Simulation summary

* rhombohedral Fe$_8$TiY$_3$ (No. 160): r2SCAN mean Bader basin volume (Y) 14.8 Å³, mean Bader basin volume (Ti) 13.0 Å³, mean Bader basin volume (Fe) 16.6 Å³
* monoclinic WCoSrO$_6$ (No. 5): r2SCAN+U electrons per atom (filled shells, Co 3d) 6.9, band centre from the valence band top (filled shells, Co 3d) -3.24 eV, electrons per atom (filled shells, W 5d) 2.9, band centre from the valence band top (filled shells, W 5d) -4.18 eV, electrons per atom (filled shells, O 2p) 4.9, band centre from the valence band top (filled shells, O 2p) -2.39 eV
* orthorhombic Fr$_2$Se$_2$ (No. 71): HSE06 computed least direct gap 2.28 eV, computed band gap with spin-orbit coupling 1.97 eV, computed least direct gap with spin-orbit coupling 2.23 eV
* hexagonal Ga$_3$NiCa$_2$ (No. 194): r2SCAN reflectance (450 nm) 55 %, reflectance (550 nm) 53 %, reflectance (633 nm) 57 %, reflectance (650 nm) 57 %